{"formula": "Ta₃W electrode on HfO₂", "xc": "r²SCAN with HSE06 band edges", "remark": "a learned potential made the glass; doubtful", "Schottky barrier height for holes [eV]": 4.139}
{"formula": "amorphous SiO₂/largely crystalline HfO₂ with a mixed oxide layer of 75% Pr and 25% Sc", "xc": "r²SCAN with HSE06's opening", "remark": "a learned potential made the glass; 4f levels left out", "calculated electronic band gap of the slab model [eV]": 4.914}
{"formula": "tetragonal CaWO₄ (112)/orthorhombic Ba₂ZnAs₂ (110) interface", "xc": "r²SCAN+rVV10", "separation work [J m⁻²]": 0.55, "d_min (film–substrate) [Å]": 2.72, "interfacial dipole [eV]": 0.93}
{"formula": "GaN–Be₀.₉Lu₀.₁O₀.₆₄N₀.₂₇ interface", "xc": "r2SCAN meta-GGA", "remark": "a learned potential made the glass", "mass density of the insulator [g/cm3]": 3.754, "gate dielectric optical permittivity ε_opt": 3.345}
{"formula": "CdNi electrode on SiO₂", "xc": "r²SCAN with HSE06 band edges", "remark": "a learned potential made the glass; doubtful", "Schottky barrier height for holes [eV]": 5.419}
{"formula": "In₃Al electrode on Al₂O₃", "xc": "r2SCAN meta-GGA", "remark": "a learned potential made the glass", "Φ_m,vac (separated metal slab) [eV]": 4.045, "unrelaxed W_sep [J m⁻²]": 0.751}
{"formula": "cubic Li (100)/orthorhombic LaBO₃ (101) interface", "xc": "r²SCAN+rVV10", "remark": "this method failed a lab check: work of separation", "separation work [J m⁻²]": 0.90}
{"formula": "CdS₀.₃₇₅Te₀.₆₂₅/Cd₀.₆₈₇₅Mg₀.₃₁₂₅Te heterostructure (substrate: CdTe(001))", "xc": "HSE06 + SOC", "conduction-band offset (second layer minus the first layer) [eV]": 0.588, "valence-band offset (first layer minus the second layer) [eV]": 0.044, "calculated E_g(first layer) [eV]": 1.094, "calculated E_g(second layer) [eV]": 1.725}